DFT results

At the r2SCAN+rVV10 level, tetragonal V₃B₂(110) on top of hexagonal Mg(10-10), lattice match 4 shows a work of interfacial separation of 2.87 J m-2, a shortest interatomic distance across the interface of 2.29 angstrom and a work function difference (V₃B₂ minus Mg) of 1.66 eV.
According to r2SCAN+rVV10, cubic CuI(110) on top of cubic BaTe(100), lattice match 2 has a work of interfacial separation of 0.391 J m-2, a shortest interatomic distance across the interface of 2.46 angstrom and an interface dipole of 1.16 eV.